Simulation summary

With TM, we obtain for the (100) facet of AuSn in #62 (17.3-Å-thick slab) an average DOS within approximately ±0.2 eV of the Fermi level of 0.465 states/eV per atom.
Calculations on a thin (100)-oriented layer of Al4MgY (approximately 9 Å in thickness, {11-20}-oriented in the parent hexagonal frame, silver in place of the outermost magnesium) with DFT-HSE06 yield an average DOS within approximately ±0.2 eV of the Fermi level of 0.398 states/eV per atom.
With DFT-r2SCAN, we obtain for the (11-20) surface of WMoGe2 in P-6m2 (9.5 Å film) an average DOS within approximately ±0.2 eV of the Fermi level of 0.463 states/eV per atom.
With DFT-PBEsol, we obtain for the (111) surface of USn3 in Pm-3m (7.9 Å film) (remark: not the ground state; doubtful) an average DOS within approximately ±0.2 eV of the Fermi level of 1.848 states/eV per atom, a spin polarisation in the vicinity of the Fermi level of 17.89 % and a maximum atom-resolved spin moment of 2.295 μ_B.
Calculations on the (110) facet of Al4Ni5Zr in #123 (4.1-Å-thick slab) with DFT (LDA) (remark: doubtful) yield an average DOS within approximately ±0.2 eV of the Fermi level of 0.663 states/eV per atom.
With BLYP, we obtain for the (110) facet of Hf5In3 in #123 (10.9-Å-thick slab) an average DOS within approximately ±0.2 eV of the Fermi level of 1.038 states/eV per atom.
With DFT (LDA), we obtain for the (100) facet of Al4Ge2La2Ni in #139 (6.3-Å-thick slab) an average DOS within approximately ±0.2 eV of the Fermi level of 0.468 states/eV per atom.
Calculations on the (110) facet of Ni4Zn in #87 (3.9-Å-thick slab) with vdW-DF2 yield an average DOS within approximately ±0.2 eV of the Fermi level of 1.487 states/eV per atom, a spin polarisation in the vicinity of the Fermi level of -67.43 % and a maximum atom-resolved spin moment of 0.565 μ_B.
Calculations on the (001) facet of CrHf2N3 in #71 (18.4-Å-thick slab) with DFT-HSE06 yield an average DOS within approximately ±0.2 eV of the Fermi level of 0.182 states/eV per atom, a spin polarisation in the vicinity of the Fermi level of 11.95 % and a maximum atom-resolved spin moment of 2.942 μ_B.
Calculations on the (001) facet of Cu5PtZn6 in #71 (5.7-Å-thick slab) with DFT-PBEsol yield an average DOS within approximately ±0.2 eV of the Fermi level of 0.336 states/eV per atom.
Calculations on the (110) surface of Ti3TaRu2 in P4/mmm (4.3 Å film) with DFT-HSE06 yield an average DOS within approximately ±0.2 eV of the Fermi level of 0.679 states/eV per atom.
Calculations on a thin (001)-oriented layer of Ag3Au2Zn6 (thickness ≈ 10 Å, indices referred to the ordered cell) with DFT-HSE06 (remark: doubtful) yield an average DOS within approximately ±0.2 eV of the Fermi level of 0.243 states/eV per atom.